First-principles data

We ran DFT (r2SCAN) on La2Cu2In [Cmmm, no. 65] and found that its absorption of a small sphere in water (400 to 700 nm) is 22 μm²/μm³ and its absorption of a small sphere in water (700 to 1350 nm) is 6.7 μm²/μm³. When Sc4Ni7Ge6 [Im-3m, no. 229] is calculated with DFT (r2SCAN), the shear modulus is 69.4 GPa, the Young's modulus is 178 GPa, the Poisson ratio is 0.29, the density is 7.00 g/cm³, the hydrostatic bulk modulus is 138 GPa and the universal anisotropy index is 0.06. When the 151Eu Mössbauer spectrum of EuAu2GaAl [P4/nmm] is calculated with DFT (r2SCAN), the isomer shift against EuF3 (Eu) is -9.5 mm/s, the quadrupole coupling (Eu) is 5.89 mm/s, the field gradient Vzz (Eu) is 4.69 ×10²¹ V/m² and the field gradient's asymmetry (Eu) is 0.01. When MgPdAu4 [C2/m] is calculated with DFT (r2SCAN), the states at the Fermi level per eV per atom of its element (Pd 4d) is 0.29 and the states at the Fermi level per eV per atom of its element (Au 5d) is 0.075.